zinc-blende CdTe (F-43m) (-2.4% uniaxial strain along [111]) was studied in HSE06, where its computed E_gap equals 1.22 eV. Experiment gives unstrained CdTe (F-43m) a band gap of 1.45 eV (bulk).